Simulation summary

When the Ta atom at the [1-210]-axis symmetric tilt grain boundary on the (20-21) plane of hcp Ru (solute on the Ru site 2.2 Å away from the interface plane, boundary area of 0.72 nm² per solute atom) is calculated with r²SCAN (remark: this method missed its lab check), the energy change on moving the solute from a substitutional site in bulk Ru to the segregation site is -0.08 eV.